Crystal	Space group	Case	Method	Remark	Work function φ [eV]
LaRhSi2	P21/m	(100) surface, 8.8 Å film	HSE06	-	2.78
(110) AlPtRuTi surface	#99	8.9 Å film	HSE06	-	4.60
(110) SnNiRhHf surface	#216	9.0 Å film	LDA	-	4.39
MnTi2Te6	-	As at the Te position (As_Te) (next to 2 Mn and 1 Ti) in a sheet, 1 in 18	r2SCAN+rVV10	-	5.03
CaIn3Bi2	C2/c	(001) surface, 13.2 Å film	HSE06	-	3.96
Sc6Sn2O	P-3m1	(0001) surface, 15.3 Å film	r2SCAN+D3(BJ)-ATM	-	3.82
(0001) Sn2V surface	#181	4.9 Å film	HSE06	-	4.21
(010) Y6CSe5 surface	#12	17.8 Å film	r2SCAN+SOC	-	2.77
(110) CoIrGe2 surface	#225	8.5 Å film	optB86b-vdW+SOC	doubtful	4.85
(110) Au2MgCa surface	#123	9.7 Å film	HISS+SOC	-	3.23
(11-20) ZnHf2C surface	#166	4.9 Å film	PBEsol	-	3.61
(001) AgSr2 surface	#12	7.5 Å film	BEEF-vdW	-	2.73
(010) Pt2B surface	#70	4.3 Å film	r2SCAN+SOC	-	5.62
(010) NiCoRu surface	#25	12.5 Å film	PBEsol	-	4.87
(10-10) Al4CoRh2Ir surface	#166	6.0 Å film	LDA	doubtful	4.63
LaCa4Se5	-	(001)-cut slab, about 15 Å thick ({100} on the underlying cubic axes), with Sr for the outermost Ca	SG4	-	2.22
Ba2NiZn	R3m	(11-20) surface, 6.5 Å film	WC	-	1.31
GaZnNi4Hf2	-	(10-10)-cut slab, about 10 Å thick, with Pd for the outermost Ni	HSE06	-	3.83
aluminum (Al)	-	(0001)-cut slab, about 14 Å thick, with Ti for the outermost Al	PBEsol+SOC	-	4.55
(11-20) Co4Ir3 surface	#160	3.9 Å film	PBEsol	-	4.70
(001) Al6CoRh2Ru3 surface	#71	18.8 Å film	N12	-	4.50
(11-20) VZrHf2N4 surface	#160	7.9 Å film	r2SCAN	-	3.43
(001) Mo5WTa6 surface	#71	13.5 Å film	r2SCAN	-	4.67
(100) SnNi2Y2 surface	#127	7.3 Å film	PBEsol	-	3.18
BaCo2Ga5	Immm	(010) surface, 6.9 Å film	N12	-	3.49
(0001) Pt3Te8 surface	#148	3.6 Å film	r2SCAN	-	3.99
(010) Al3Cu2NiHfSc2 surface	#38	6.0 Å film	mBEEF	-	3.50
MoNb4	-	(110)-cut slab, about 10 Å thick ({310} on the underlying cubic axes)	HSE06	-	3.68
Ag3Au2	-	(100)-cut slab, about 10 Å thick, with Cd for the outermost Ag	HSE06	-	4.43
(10-10) MoHf5N6 surface	#189	13.8 Å film	r2SCAN+SOC	-	3.93
MgNi2Ga	-	(110) film, about 8 Å thick	LDA	-	4.17
Sc2In2GaN5	C2/m	(100) surface, 13.8 Å film	r2SCAN	-	5.28